We ran r2SCAN on the (100) surface plane of orthorhombic MnNiGe (Pnma) (top layer Mn, then Ni) and found that its outward shift δz of outer Mn atoms with respect to mid-slab is -0.37 Å.
We ran r2SCAN on the (110) surface plane of Fe2CoGe (F-43m) (top layer Fe2CoGe, then Fe2CoGe) and found that its outward shift δz of outer Co atoms with respect to mid-slab is -0.06 Å and its outward shift δz of outer Ge atoms with respect to mid-slab is 0.14 Å.
We ran r2SCAN on the (101) surface of SrMgAsF (P4/nmm) (ending in As over MgF) and found that its outward shift δz of outer As atoms with respect to mid-slab is 0.05 Å.
When the (211) surface plane of Sc4Ir7Si6 (Im-3m) (top layer half a plane of Sc, then Si) is calculated with r2SCAN, the outward shift δz of outer Sc atoms with respect to mid-slab is -0.25 Å.